Computed values

| Formula | Space group | Case | Functional | Ionization potential (IP) [eV] |
|---|---|---|---|---|
| Na2MgSnSe4 (100) | I-4 | 10.3 Å film | LDA | 5.80 |
| Bi3PS3 (010) | P2_1/m | 4.1 Å film | PBEsol+D3(BJ) | 5.18 |